Calculated properties

A chlorine-for-tellurium substitution (next to 1 Hg and 3 Zn) in BeHg3Zn2Te6 (Cm, No. 8) (1/18 substitution) was studied in PBEsol, where its computed energy gap between occupied and unoccupied states equals 0.000 eV.
A neutral magnesium vacancy defect (site 1 of 3) in Mg5NiO6 (C2/m, No. 12) (supercell size: 36 atoms) was studied in DD-r²SCANH, where its computed energy gap between occupied and unoccupied states equals 0.000 eV, its net μ_spin per cell equals 4 μB and its maximum atom-resolved spin moment equals 1.599 μB.
A niobium-for-silicon substitution in 3C-SiC (1/27 substitution) was studied in DD-PBE0, where its computed energy gap between occupied and unoccupied states equals 0.000 eV.
In substituting for Bi (next to 3 Bi and 3 Se) in SnBiSe (P3m1) (1 in 8) was studied in HSE06, where its computed energy gap between occupied and unoccupied states equals 0.000 eV.